With r2SCAN, we obtain for CoPd9Ti2 (P4/mmm) an atomic volume of 14.6 Å³ per atom.
Calculations on Al3Ba2Ga4Zn (P-4m2) with r2SCAN yield an atomic volume of 22.5 Å³ per atom.
With r2SCAN, we obtain for CaLaPt2Ga2 (P-3m1) an atomic volume of 21.8 Å³ per atom.
With r2SCAN, we obtain for MnRu4Ta3 (Pmmm) an atomic volume of 15.3 Å³ per atom.